First-principles data

When the reaction GeH4 → GeH3* + H* (with the H going to the surface's O, opening one of the surface's Si-O bonds) on dried amorphous SiO2, with strained, exposed Si and 1.4 free OH per nm² (1.45 nm² cell) is calculated with rev-vdW-DF2//r2SCAN+rVV10 (remark: not checked against measurements; one patch of a glass that a learned potential made; the slab has a lower form), the ΔE_rxn (separated reactants → adsorbed products) is -1.05 eV. When NHNH(ads) → 2 NH(ads) on Mo(111) is calculated with RPBE//rev-vdW-DF2 (remark: not checked against measurements), the reaction energy relative to isolated adsorbed species, without coadsorbate interactions is -1.69 eV. We ran r2SCAN+rVV10//rev-vdW-DF2 on the reaction CF4* → CF3* + F* on Cu(111) (remark: not checked against measurements) and found that its reaction energy relative to isolated adsorbed species, without coadsorbate interactions is -0.05 eV. We ran RPBE//r2SCAN+rVV10 on the reaction SiCl2(g) → SiCl2* (addition to dangling bonds; the Si atom bridges the two sites) at two neighbouring top atoms (bare C and bare C) on otherwise H-passivated 4H-SiC(000-1) (0.98 nm² simulation cell) (remark: not checked against measurements) and found that its reaction energy from separated reactants to product is -3.10 eV. When the reaction C2H4* → 2 CH2* on Mo/Si-terminated tetragonal MoSi2(110) is calculated with optB88-vdW//rev-vdW-DF2 (remark: not checked against measurements), the reaction energy relative to isolated adsorbed species, without coadsorbate interactions is 0.06 eV. We ran HSE06-D3(BJ)//r2SCAN+rVV10 on the reaction O-H* + HfCp2Me2 → O-Hf(C5H5)Me2* + CpH (HfCp2Me2 = bis(cyclopentadienyl)dimethylhafnium) at a full inhibitor layer of (dimethylamino)trimethylsilane (bound by SiMe3(NMe2) + H* → SiC3H9* + C2H7N; 2.5 per nm²) on a-HfO₂ slab with 6.7 surface OH per nm² (1.19 nm² periodic slab model) (remark: not checked against measurements; one patch of a glass that a learned potential made) and found that its ΔE_rxn (separated reactants → adsorbed products) is 0.72 eV and its reaction energy from the separated reactants to the separated products is 1.05 eV. When the dissociation of adsorbed CH₃CH₂CH into adsorbed CH₃CH₂C and H on the Al/Sc-terminated Al₃Sc(111) surface is calculated with optB88-vdW//rev-vdW-DF2 (remark: not checked against measurements), the reaction energy relative to isolated adsorbed species, without coadsorbate interactions is 0.49 eV. We ran optB88-vdW//rev-vdW-DF2 on CCHCHCHC* dissociation into CHCHCHC* and C* on the Al-terminated γ-TiAl(110) surface (remark: not checked against measurements) and found that its reaction energy relative to isolated adsorbed species, without coadsorbate interactions is 0.15 eV. We ran optB88-vdW//rev-vdW-DF2 on CH₃CHC(O)CHCHCHCH* + O* → CH₃CHC(O)CHCHCHC* + OH* on Ir(111) (remark: not checked against measurements) and found that its reaction energy relative to isolated adsorbed species, without coadsorbate interactions is 0.30 eV. We ran r2SCAN+rVV10//rev-vdW-DF2 on the reaction CH3C(CH2)N* → CH3CN* + CH2* on Si-terminated CoSi2(111) (remark: not checked against measurements) and found that its reaction energy relative to isolated adsorbed species, without coadsorbate interactions is 0.73 eV. When CCHCHCO* → CHCHC* + CO* on Rh(211) is calculated with rev-vdW-DF2 (remark: not checked against measurements), the reaction energy relative to isolated adsorbed species, without coadsorbate interactions is -1.01 eV. We ran rev-vdW-DF2//r2SCAN+rVV10 on the reaction O-H* + Hf(NMe2)4 → O-Hf(NMe2)3* + HNMe2 (Hf(NMe2)4 = tetrakis(dimethylamido)hafnium) at a full inhibitor layer of butanethiol (bound by BuSH + OH* → C4H9S* + H2O; 5.2 per nm²), less one molecule per cell, on a-InGaZnO₄ slab with 6.9 surface OH per nm² (1.16 nm² periodic slab model) (remark: not checked against measurements; a surface atom is drawn up, over an unknown barrier; one patch of a glass that a learned potential made; the slab has a lower form) and found that its ΔE_rxn (separated reactants → adsorbed products) is 0.33 eV and its reaction energy from the separated reactants to the separated products is 0.04 eV.